Fe2CoNiPd4P4 in #121, +2.25% shear strain between [100] and [001]
functional: r2SCAN
density of states within about 0.4 eV of the Fermi energy: 0.363 states/eV per atom
strain energy per atom: 0.841 meV atom⁻¹
tangential stress: 0.979 GPa

Hf2TiPt9 in #164
functional: PBEsol
density of states within about 0.4 eV of the Fermi energy: 0.454 states/eV per atom

ordered Co2NiAl1.5In1.5 in #139
functional: AM05
density of states within about 0.4 eV of the Fermi energy: 0.636 states/eV per atom
spin polarization ratio near the Fermi energy: 2.23 %
maximum spin magnetic moment on a single atom: 0.442 Bohr magnetons

MgScCu2Ag2 in Imm2
functional: N12-SX
density of states within about 0.4 eV of the Fermi energy: 0.397 states/eV per atom

Sc9HfZr2 in #71
functional: HSE06
density of states within about 0.4 eV of the Fermi energy: 1.241 states/eV per atom
ΔE_mix vs. I4/mmm Sc3Zr and I4/mmm Sc3Hf: 0.408 meV atom⁻¹

TaVSi2P2 in #99
functional: r2SCAN
density of states within about 0.4 eV of the Fermi energy: 0.223 states/eV per atom
maximum phonon frequency at Γ (simulation cell): 550.5 cm⁻¹

CdPbGePAs in P1
functional: r2SCAN+SOC
density of states within about 0.4 eV of the Fermi energy: 0.105 states/eV per atom

Ag3Cd2BiO6 in C2/m, -3% biaxial strain in the (010) plane, other dimensions held
functional: PBEsol
density of states within about 0.4 eV of the Fermi energy: 0.211 states/eV per atom
strain energy per atom: 26.91 meV atom⁻¹
avg. in-plane stress (+ = tension): -9.960 GPa

Ti3GaC in Cmcm
functional: LDA
density of states within about 0.4 eV of the Fermi energy: 0.718 states/eV per atom

Ti2TaNbGe4As4 in I4mm
functional: r2SCAN
density of states within about 0.4 eV of the Fermi energy: 0.278 states/eV per atom
maximum phonon frequency at Γ (simulation cell): 302.0 cm⁻¹
ΔE_mix vs. P4mm TiNbGe2As2 and P4mm TiTaGe2As2: -0.300 meV atom⁻¹

MoNb2AlC2 in #156
functional: r2SCAN
density of states within about 0.4 eV of the Fermi energy: 0.430 states/eV per atom

GdLaON in P2/m
functional: AM05+U
density of states within about 0.4 eV of the Fermi energy: 0.271 states/eV per atom
spin polarization ratio near the Fermi energy: -0.39 %
maximum spin magnetic moment on a single atom: 6.890 Bohr magnetons

Zr2GaC in #12
functional: r2SCAN
density of states within about 0.4 eV of the Fermi energy: 0.345 states/eV per atom

cubic SrWO3
functional: PBEsol
density of states within about 0.4 eV of the Fermi energy: 0.325 states/eV per atom
maximum phonon frequency at Γ (simulation cell): 753.0 cm⁻¹

Ti4Mo4C3N in #107
functional: HSE06
density of states within about 0.4 eV of the Fermi energy: 0.247 states/eV per atom

V5Ge in #65
functional: PBEsol
density of states within about 0.4 eV of the Fermi energy: 0.985 states/eV per atom

HfZr5Ga3N3 in #8
functional: r2SCAN
density of states within about 0.4 eV of the Fermi energy: 0.363 states/eV per atom
maximum phonon frequency at Γ (simulation cell): 526.5 cm⁻¹
ΔE_mix vs. R3m Hf2GaN and R3m Zr2GaN: 0.864 meV atom⁻¹

WPd3 in #69
functional: PBEsol
density of states within about 0.4 eV of the Fermi energy: 0.641 states/eV per atom
maximum phonon frequency at Γ (simulation cell): 251.4 cm⁻¹

ordered GeS1.25Se0.75 in #6
functional: LDA
density of states within about 0.4 eV of the Fermi energy: 0.185 states/eV per atom

CuS in #225
functional: MS-PBEl
density of states within about 0.4 eV of the Fermi energy: 0.519 states/eV per atom

Ba4Au2CuAgAs4 in #44
functional: r2SCAN+rVV10
density of states within about 0.4 eV of the Fermi energy: 0.090 states/eV per atom

ScTiAl6 in #225
functional: r2SCAN
density of states within about 0.4 eV of the Fermi energy: 0.393 states/eV per atom
Hill-averaged shear modulus G_H: 78.29 GPa
E_Hill: 188.0 GPa
maximum phonon frequency at Γ (simulation cell): 376.1 cm⁻¹
ΔE_mix vs. Pm-3m TiAl3 and Pm-3m ScAl3: 8.373 meV atom⁻¹
Poisson's ratio (Hill): 0.201

TiAl3 in #139, on the lattice of CrAl3
functional: HSE06
density of states within about 0.4 eV of the Fermi energy: 0.434 states/eV per atom
maximum phonon frequency at Γ (simulation cell): 377.9 cm⁻¹

Ti3C2Si MAX phase
functional: r2SCAN
density of states within about 0.4 eV of the Fermi energy: 0.303 states/eV per atom